DFT results

Calculations on Al3Sr3N5 (P-1, No. 2) with r2SCAN yield a volume of 14.6 Å³/atom. Calculations on PbBF4Cl (Pmn2_1, No. 31) with r2SCAN+rVV10 yield a volume of 14.4 Å³/atom. With r2SCAN+rVV10, we obtain for InScSe2 (R-3m, No. 166) a volume of 25.1 Å³/atom. Calculations on Bi2Sr2O5 (P2_1/m, No. 11) with r2SCANh yield a volume of 18.9 Å³/atom.